{"formula": "SrPb(OH)2Br2", "sg": "Cm", "xc": "r2SCAN", "11 component of the elastic stiffness tensor in Voigt notation [GPa]": 53.3, "12 component of the elastic stiffness tensor in Voigt notation [GPa]": 22.3, "13 component of the elastic stiffness tensor in Voigt notation [GPa]": 20.7, "22 component of the elastic stiffness tensor in Voigt notation [GPa]": 60.9, "23 component of the elastic stiffness tensor in Voigt notation [GPa]": 17.9, "33 component of the elastic stiffness tensor in Voigt notation [GPa]": 38.7}
{"formula": "tetragonal Ir₂Mg₂SrB", "sg": "P4/mmm, no. 123", "xc": "r2SCAN", "11 component of the elastic stiffness tensor in Voigt notation [GPa]": 277, "12 component of the elastic stiffness tensor in Voigt notation [GPa]": 67.2, "13 component of the elastic stiffness tensor in Voigt notation [GPa]": 34.7, "33 component of the elastic stiffness tensor in Voigt notation [GPa]": 105, "44 component of the elastic stiffness tensor in Voigt notation [GPa]": 46.7, "66 component of the elastic stiffness tensor in Voigt notation [GPa]": 63.4}
{"formula": "cubic Al₄Ni₄Ca₃", "sg": "I4̄3m, no. 217", "xc": "r2SCAN", "Re εr at 633 nm wavelength": -3.2, "ε″(633 nm)": 11}
{"formula": "Ca2Au4GaAl3", "sg": "P-4m2", "xc": "r2SCAN", "average volume per atom [Å^3/atom]": 20.1}
{"formula": "FrCeCdTe3", "sg": "Cmcm", "xc": "r²SCAN+rVV10", "⟨q_Bader⟩(Fr) [e]": 0.79, "⟨q_Bader⟩(Ce) [e]": 1.71, "⟨q_Bader⟩(Cd) [e]": 0.48, "⟨q_Bader⟩(Te) [e]": -0.99}
{"formula": "tetragonal Zn₄NbSc₅", "sg": "P4/mmm, no. 123", "xc": "r2SCAN", "G-modulus [GPa]": 49.5, "Young's modulus [GPa]": 125, "Poisson's ratio σ": 0.26, "theoretical density [g/cc]": 5.09, "K [GPa]": 86.9, "universal anisotropy factor AU": 1.3}
{"formula": "monoclinic TiS₂I₂", "sg": "C2/m, no. 12", "xc": "r²SCAN shifted to the HSE06 gap with spin–orbit coupling", "refractive index nb at 589 nm": 2.65, "refractive index (589 nm, 42° from c)": 2.66, "refractive index at 589 nm for light polarized at 22° to a": 3.03}
{"formula": "PX-phase TiPbO₃", "xc": "r2SCAN", "6s orbital population per Pb atom (occupied states)": 1.8, "barycentre of the filled part of the Pb 6s band referenced to the valence band edge Ev [eV]": -5.36, "6p orbital population per Pb atom (occupied states)": 1.0, "barycentre of the filled part of the Pb 6p band referenced to the valence band edge Ev [eV]": -2.70, "3d orbital population per Ti atom (occupied states)": 2.0, "barycentre of the filled part of the Ti 3d band referenced to the valence band edge Ev [eV]": -3.19}